Crystal	Symmetry	Method	Remark	Result
Mo$_3$Cu$_2$Al$_3$	P3m1	EAM (force field)	-	C11 115.7 GPa; C12 86.20 GPa; C13 52.45 GPa; C33 158.9 GPa; C44 -17.42 GPa
HfRhIrSn	F-43m	PBEsol	doubtful: the cell is unstable against strain in DFT	C11 155.2 GPa; C12 237.0 GPa; C44 77.13 GPa
PbSiAs$_2$	I$\bar{4}$2d	PBEsol	doubtful: the cell is unstable against strain in DFT	C11 112.1 GPa; C12 61.94 GPa; C13 38.94 GPa; C33 41.91 GPa; C44 14.33 GPa
Ba$_2$SrRuS$_6$	I4/m	PBEsol	doubtful: the cell is unstable against strain in DFT	C11 59.95 GPa; C12 97.73 GPa; C13 29.22 GPa; C33 123.9 GPa; C44 11.35 GPa
Mg1 Rb2 Si1 Te4	I-42m, #121	MACE-MPA-0 (machine-learned potential)	-	C11 19.95 GPa; C12 9.33 GPa; C13 5.32 GPa; C33 51.02 GPa; C44 -3.68 GPa
InSnSb	F-43m	PET-OMat-S (machine-learned potential)	doubtful: the cell is unstable against strain in DFT	C11 31.08 GPa; C12 37.24 GPa; C44 -6.25 GPa
MgZnCdSnSe$_4$	I$\bar{4}$	Hartree-Fock	doubtful: the cell is unstable against strain in DFT	C11 55.92 GPa; C12 37.12 GPa; C13 38.44 GPa; C33 58.92 GPa; C44 -59.12 GPa
PbSiP$_2$	I$\bar{4}$2d	HSE06	doubtful: the cell is unstable against strain in DFT	C11 137.1 GPa; C12 66.95 GPa; C13 44.41 GPa; C33 50.92 GPa; C44 24.99 GPa
PdAuMg	I4mm	PBEsol	doubtful: the cell is unstable against strain in DFT	C11 103.1 GPa; C12 129.9 GPa; C13 121.0 GPa; C33 158.6 GPa; C44 65.28 GPa
CaAl$_3$	Fm$\bar{3}$m	PET-OMAD-S (machine-learned potential)	-	C11 51.09 GPa; C12 51.46 GPa; C44 25.71 GPa
HfTaV2Ge2	P4mm	PET-OMAD-S (machine-learned potential)	-	C11 200.2 GPa; C12 201.4 GPa; C13 101.9 GPa; C33 329.6 GPa; C44 83.58 GPa
YNbSi	P4/nmm	PET-OMat-S (machine-learned potential)	-	C11 107.1 GPa; C12 111.9 GPa; C13 64.89 GPa; C33 160.1 GPa; C44 56.30 GPa
Ti$_2$PdAg	Fm$\bar{3}$m	MACE-MPA-0 (machine-learned potential)	doubtful: the cell is unstable against strain in DFT	C11 113.4 GPa; C12 120.6 GPa; C44 51.36 GPa
XeCl$_2$	I4/mmm	SevenNet-0+D3(BJ) (machine-learned potential)	doubtful: it relaxed to a cell whose proportions differ from the given one's by over 8%	C11 19.15 GPa; C12 20.22 GPa; C13 10.35 GPa; C33 25.07 GPa; C44 5.82 GPa
K$_2$LiP	R3m	PBEsol	-	C11 42.52 GPa; C13 6.46 GPa; C33 4.49 GPa
TiSiO$_4$	I$\bar{4}$	MACE-MPA-0 (machine-learned potential)	-	C11 46.64 GPa; C12 -20.13 GPa; C13 9.13 GPa; C33 48.22 GPa; C44 -0.06 GPa
LaAu$_2$Cu$_2$	I4/mmm	PET-OMat-S (machine-learned potential)	-	C11 94.37 GPa; C12 83.06 GPa; C13 85.86 GPa; C33 120.2 GPa; C44 -4.69 GPa
La$_2$MnFeO$_6$	R$\bar{3}$	PBEsol	doubtful: the cell is unstable against strain in DFT	C11 240.4 GPa; C12 194.6 GPa; C13 137.0 GPa; C33 293.1 GPa; C44 41.13 GPa
TaWGe	P4/nmm	PET-OMAD-S (machine-learned potential)	doubtful: the cell is unstable against strain in DFT	C11 221.0 GPa; C12 274.9 GPa; C13 125.0 GPa; C33 428.8 GPa; C44 23.00 GPa
CaMgTl$_2$Cl$_6$	R$\bar{3}$	MACE-MPA-0 (machine-learned potential)	-	C11 31.10 GPa; C12 30.36 GPa; C13 18.02 GPa; C33 38.05 GPa; C44 -8.52 GPa
LiVOsPb	F$\bar{4}$3m	PET-MAD-S 1.6 (machine-learned potential)	-	C11 181.2 GPa; C12 138.2 GPa; C44 -13.23 GPa
NiAu2Si	I4/mmm	PBEsol	doubtful: the cell is unstable against strain in DFT	C11 59.66 GPa; C12 302.5 GPa; C13 155.4 GPa; C33 174.9 GPa; C44 25.06 GPa
KLiSeO$_4$	F$\bar{4}$3m	MACE-MPA-0+D3(BJ) (machine-learned potential)	-	C11 39.66 GPa; C12 43.16 GPa; C44 12.71 GPa
LaCoZn	P$\bar{6}$m2	PET-OMat-S (machine-learned potential)	doubtful: the cell is unstable against strain in DFT	C11 86.84 GPa; C12 97.32 GPa; C13 52.66 GPa; C33 89.98 GPa; C44 20.54 GPa
LiSbTe2	P4mm	PBEsol	doubtful: the cell is unstable against strain in DFT	C11 76.91 GPa; C12 36.07 GPa; C13 13.66 GPa; C33 50.92 GPa; C44 -48.41 GPa
FrPtF$_6$	R$\bar{3}$m	PET-MAD-S 1.6 (machine-learned potential)	doubtful: it relaxed to a cell whose proportions differ from the given one's by over 8%	C11 33.54 GPa; C12 16.65 GPa; C13 14.32 GPa; C33 36.29 GPa; C44 0.37 GPa
Si3Sb4	P63/m	LDA	-	C11 52.30 GPa; C12 24.79 GPa; C13 34.85 GPa; C33 68.86 GPa; C44 -5.59 GPa
HfMoNiSi$_2$	I$\bar{4}$m2	HSE06	doubtful: the cell is unstable against strain in DFT	C11 191.5 GPa; C12 194.9 GPa; C13 150.8 GPa; C33 314.2 GPa; C44 69.88 GPa
Rb$_2$TlTaSe$_4$	I$\bar{4}$2m	MACE-MPA-0 (machine-learned potential)	-	C11 29.46 GPa; C12 5.99 GPa; C13 4.39 GPa; C33 31.38 GPa; C44 -4.22 GPa
scheelite LuNbO$_4$	-	PBEsol	doubtful: the cell is unstable against strain in DFT	C11 281.9 GPa; C12 130.9 GPa; C13 73.06 GPa; C33 229.7 GPa; C44 32.99 GPa
RuPt	Pm$\bar{3}$m	PBEsol	doubtful: the cell is unstable against strain in DFT	C11 165.3 GPa; C12 358.3 GPa; C44 196.9 GPa
Li$_2$AlH$_5$	P4/mmm	PBEsol	doubtful: the cell is unstable against strain in DFT	C11 67.93 GPa; C12 -2.59 GPa; C13 5.53 GPa; C33 114.7 GPa; C44 -62.33 GPa